Sr3LiAu2Sn3 in #155 by DFT-HSE06 (remark: doubtful: the cell and its end members may not have kept one structure) → energy of mixing from SrLiSn and SrAuSn in the P-6m2 structure 9.047 meV/atom